Simulation summary

| Compound | Case | Method | Remark | Activation energy of the vacancy hop relative to that of Ni itself (difference in barriers minus vacancy binding) [eV] |
|---|---|---|---|---|
| Ge on Ni's site in amorphous Ni60Nb40 | mean over sites | RPBE on r2SCAN geometries | the same calculation in r2SCAN missed its lab check; a learned potential made the glass; only 2 sites gave a value; sites were chosen for an easy hop of the host's atom | -0.30 |
| Re on Ni's site in amorphous Ni50Zr50 | mean over sites | PBEsol on r2SCAN geometries | the same calculation in r2SCAN missed its lab check; a learned potential made the glass; only 1 site gave a value; sites were chosen for an easy hop of the host's atom | 0.29 |
| V atom occupying an Ni site in amorphous Ni50Ta50 | averaged over sites | PBEsol on r2SCAN geometries | the same calculation in r2SCAN missed its lab check; a learned potential made the glass; only 1 site gave a value; sites were chosen for an easy hop of the host's atom | -0.01 |
| Pt-for-Ni substitution in amorphous Ni50Ta50 | averaged over sites | DFT-r2SCAN | this method missed its lab check; a learned potential made the glass; only 2 sites gave a value; sites were chosen for an easy hop of the host's atom | -0.03 |